DFT results

Task: estimate the r²SCAN+rVV10 result for a surface Hf atom (bonded to 3 O and 4 F, and to O of the adsorbate; 2.1 Å below the adsorbate-free surface's top heavy atom) beside intact adsorbed MeOH on fluorinated monoclinic HfO2(-111), with 18.3 F per nm² (coverage 0.76 per nm²) (remark: the surface is metastable, as it has a lower form; a bond of the surface opens).
Answer: minimum Hf–O bond length 1.96 Å, max. Hf-O bond distance 2.29 Å, minimum Hf–F bond length 2.04 Å, max. Hf-F bond distance 2.41 Å and length of the Hf-O bond to the adsorbed species 2.24 Å